Q: What does rev-vdW-DF2 give for the reaction between surface-bound Ta(NH)I and one hydrogen adatom to give Ta(NH) and HI, both adsorbed, on the N-terminated (10-11) face of epsilon-phase TaN (remark: this method missed its lab check; only an estimate, as no saddle converged; the top lies below the separated reactants or products)?
A: The activation barrier from the separately adsorbed reactants is 2.23 eV.

Task: estimate the HSE06 on r²SCAN geometries result for a Ga atom (bonded to 4 O; 3.59 Å from the defect) at an O vacancy (charge 0; the missing O was bonded to 3 In; nearest metals In at 1.7 Å, In at 1.8 Å, In at 2.2 Å, In at 3.2 Å and Ga at 3.6 Å) in amorphous In-Ga-Zn oxide (In:Ga:Zn = 3:1:1) (remark: such values missed their lab check; a learned potential made the glass).
Answer: quadrupole coupling C_Q of ⁷¹Ga -18.6 MHz

Task: estimate the RPBE on rescaled r²SCAN geometries result for a free-standing wire, 1.84 nm across and running along [100], of ruthenium aluminide (Pm-3m, #221) (wire stoichiometry Al30Ru30, 60 atoms in the 1D unit cell, temperature 300 K, axial current flow) (remark: not checked against measurements; functionals differ widely on its moments; the k-mesh may miscount a channel).
Answer: ballistic conductance 34.2 G₀, ballistic conductance per cross-sectional area 0.969 ×10¹⁵ S/m², ratio to the bulk's ballistic conductance per area 0.781, ratio to the bulk's conductivity (at the same constant relaxation time) 0.565 and share of the ballistic conductance in the better-conducting spin channel 50 %

Q: What does rev-vdW-DF2 give for the reaction MoO2Br2* → MoOBr2* + O* on Mo(110) precovered with 10.7 O per nm² (1.12 nm² cell) (remark: this method missed its lab check on clean surfaces' barriers; the layer has a lower arrangement that the search missed; the saddle has no imaginary mode on a rigid slab; the layer rearranges into a higher form than its reference, and a lower one may exist; an earlier saddle may be higher)?
A: The energy of the transition state relative to the gas-phase reactant is -2.31 eV and the energy of the transition state less that on the clean surface, both relative to the gas is 2.77 eV.

Q: What does CCSD(T)//PBE0-D3(BJ) give for the gas-phase reaction HfCl4(NH3) → HfCl4 + NH3 (remark: not checked against measurements)?
A: The bond dissociation enthalpy at 298 K is 94.8 kJ/mol.

Q: What does r2SCAN meta-GGA give for titanium diffusing by the vacancy mechanism in nickel monoaluminide (Pm-3m, #221) (on the Al sublattice, in a pair with one Al vacancy) (remark: not checked against measurements; an upper bound; activation energies built on it missed their lab check)?
A: The migration barrier (in all three dimensions) is 2.08 eV and the top of the highest hop in which the guest moves (above the lowest guest-vacancy pair) is 1.84 eV.

Task: estimate the HSE06 hybrid DFT result for wurtzite GaN alloyed with Ca and Ti at 12.5% and 12.5% of the cation sites, respectively (0 GPa, Ga36Ca6Ti6N48 quasirandom supercell, single configuration) (remark: not checked against measurements).
Answer: electromechanical coupling kt² 3.7 %

Q: What does r²SCAN+rVV10 give for one Pb atom on free-standing monolayer 1H-MoS2 with a 21.8° tilt boundary of pentagons and heptagons, with S-S bonds (remark: this method missed its lab check)?
A: The binding energy (at its deepest site, against the free atom, positive if bound) is 2.42 eV, the energy relative to the free atom (at the transition state for passing through) is 0.56 eV, the energy relative to bulk Pb (at its deepest site) is 0.68 eV, the energy relative to bulk Pb (at the transition state for passing through) is 3.66 eV, the energy relative to an adatom on the pristine sheet (at its deepest site) is -1.31 eV and the energy relative to an adatom on the pristine sheet (at the transition state for passing through) is 1.67 eV.

Task: estimate the HISS result for interstitial F in amorphous In-Zn oxide (In:Zn = 2:1) (at a site where it rests at charge -1 as a fluoride ion, with F bonded to In at 2.19 Å, In at 2.22 Å, Fermi level at the conduction band minimum, against ½F2) (remark: a learned potential made the glass; not checked against measurements; one site in one model).
Answer: formation energy (charge -1) -3.44 eV

Task: estimate the RPBE//rev-vdW-DF2 result for CF3C(O)CCOH on Ir(211) (remark: the same calculation in rev-vdW-DF2 missed its lab check).
Answer: adsorption energy (negative if bound) -2.69 eV and formation energy (against H2O(g), CH4(g), HF(g) and H2(g)) 8.34 eV

Task: estimate the r2SCAN meta-GGA result for the coincidence interface of Ru(0001) with TiN(001) (periodic interface cell with 16:11 surface cells, 4.3° between the lattices, TiN strain 3.1% × -0.2%) (remark: not checked against measurements; an idealized interface).
Answer: work of cleaving inside the Ru, leaving its interfacial layer attached 4.99 J/m²

Q: What does HSE06 on r²SCAN geometries give for a Zn atom (bonded to 3 O; 2.30 Å from the defect) at interstitial H (charge +1; as a hydroxyl; nearest metals Zn at 2.3 Å, Zn at 2.4 Å, Ga at 2.5 Å, Ga at 2.8 Å and In at 3.2 Å) in amorphous InGaZnO4 (cooled at 270 K/ps) (remark: such values missed their lab check; a learned potential made the glass)?
A: The quadrupole coupling C_Q of ⁶⁷Zn is 54.9 MHz.

Q: What does HSE06//r²SCAN+rVV10 give for HCl/m-HfO2(-111) at a coverage of 3.1 HCl per nm², starting from the clean surface (1.31 nm² supercell) (remark: a rebuilt layer, which a real surface needn't reach)?
A: The shift of the vacuum level from the unmodified surface (against the potential deep in the slab) is 0.77 eV.

Task: estimate the GGA-PBEsol result for the migration of a substitutional Co impurity atom into a neighboring V_Ag in elemental silver (Fm-3m, #225) (hop length 2.9 Å, hop vector (0, 0.5, 0.5) in units of the lattice vectors a, b, c) (remark: not checked against measurements).
Answer: energy barrier 0.77 eV

Task: estimate the transition-state theory on r²SCAN+rVV10 result for the reaction C5H9O2* + H2O → tBuCOOH + OH* at a full inhibitor layer of pivalic acid (bound by tBuCOOH → C5H9O2* + ½ H2; 3.4 per nm²) on Cu (111), bare (A = 1.48 nm², P = 10 Pa) (remark: this method missed its lab check on layers' densities and losses; a higher saddle may lie on the way).
Answer: Arrhenius activation energy of the reaction from the adsorbed state (250 °C) 0.71 eV, log10 of the prefactor of the reaction from the adsorbed state in s⁻¹ (250 °C) 13.8, log10 of the rate constant of the reaction from the adsorbed state in s⁻¹ (250 °C) 6.9 and log10 of the reaction probability per collision (250 °C) -4.4

Task: estimate the r²SCAN+rVV10 result for Rh(111) with 25% of its top-layer atoms replaced by Ge (remark: the slab's magnetism may be an artefact; the added element's arrangement is assumed).
Answer: work function 5.00 eV

Task: estimate the ωB97X-D3(BJ) result for gaseous SbHF⁻ (singlet, anion of: fluorohydridoantimony).
Answer: Sb-H distance 1.726 Å, Sb-F distance 2.011 Å and F-Sb-H angle 93 degrees

Q: What does harmonic transition-state theory on RPBE//rev-vdW-DF2 give for the surface step Ti(NH2)Br3* + H* → Ti(NH2)Br2* + HBr* on the N/Ti-terminated (100) face of TiN (remark: freeing the products takes more than this barrier; only an estimate, as no saddle converged; a reactant or product has no intact minimum)?
A: The log10 of the forward rate constant in s⁻¹ (200 °C, per site at unit coverages) is -5.9, the log10 of the forward rate constant in s⁻¹ (300 °C, per site at unit coverages) is -2.3 and the log10 of the forward rate constant in s⁻¹ (400 °C, per site at unit coverages) is 0.3.

Task: estimate the scalar-relativistic r²SCAN result for an isolated neutral F–Os atom pair (lowest-energy electronic solution found, head-on encounter, energy as E_CM) (remark: not checked against measurements; lacks spin-orbit coupling, which matters here).
Answer: distance of closest approach (at 1 eV) 1.421 Å, distance of closest approach (at 3 eV) 1.377 Å, distance of closest approach (at 10 eV) 1.273 Å, distance of closest approach (at 30 eV) 1.114 Å and distance of closest approach (at 100 eV) 0.897 Å

Q: What does GGA-PBEsol give for an SnS-type monolayer of GeSe at the transition state of uniform polarization reversal (doped by two symmetric gates, carriers at 300 K, atoms held fixed) (remark: not checked against measurements)?
A: The electronic free energy relative to its polar form with 10×10¹³ holes per cm² is 23.94 meV per 4-atom cell, the electronic free energy relative to its polar form with 3×10¹³ holes per cm² is 23.17 meV per 4-atom cell, the electronic free energy relative to its polar form with 1×10¹³ holes per cm² is 22.59 meV per 4-atom cell, the electronic free energy relative to its polar form with no carriers is 22.8 meV per 4-atom cell, the electronic free energy relative to its polar form with 1×10¹³ electrons per cm² is 19.07 meV per 4-atom cell and the electronic free energy relative to its polar form with 3×10¹³ electrons per cm² is 11.60 meV per 4-atom cell.

Task: estimate the BEEF-vdW on rescaled rev-vdW-DF2 geometries result for B in place of one Ti atom in the top plane of the Si/Ti-terminated C54-TiSi2(131) surface (c > b > a cell setting, B does not stay on the site when relaxed) (remark: the same calculation in rev-vdW-DF2 missed its lab check on pure metals; metastable, as the impurity lies lower away from the site).
Answer: substitution energy (B taken from gaseous BH3 minus 3/2 H2, Ti returned to solid Ti) 1.65 eV

Task: estimate the HSE06 hybrid DFT result for a substitutional nitrogen impurity at the oxygen site in α-aluminium oxide (charge 0, spin 1/2, about C2 symmetry, nucleus: Al with 5 O at 1.86 to 2.00 Å and 1 N at 1.89 Å, 1.89 Å from the atom with the most spin, mean of 2 alike) (remark: the isotropic part lacks core polarization).
Answer: principal ²⁷Al hyperfine value (smallest in size) -16.9 MHz, principal ²⁷Al hyperfine value (middle in size) -21.9 MHz and principal ²⁷Al hyperfine value (largest in size) -22.1 MHz

Task: estimate the PBE0-D3(BJ)//ωB97X-D3(BJ) result for the dipolar dissociation (DD) channel e⁻ + PbCl2 → Cl⁻ + [PbCl]⁺ + e⁻ (gas phase) (remark: not checked against measurements).
Answer: thermochemical threshold energy at 0 K 7.32 eV

Task: estimate the harmonic transition-state theory on optB88-vdW//rev-vdW-DF2 result for the H-transfer step from adsorbed BH2 to the Ru(0001) surface, BH2* → BH* + H* (remark: the same calculation in rev-vdW-DF2 missed its lab check on barriers).
Answer: log10 of the forward rate constant in s⁻¹ (200 °C) 12.7, log10 of the forward rate constant in s⁻¹ (300 °C) 12.9, log10 of the forward rate constant in s⁻¹ (400 °C) 13.1 and log10 of the backward rate constant in s⁻¹ (300 °C, per site at unit coverages) 11.6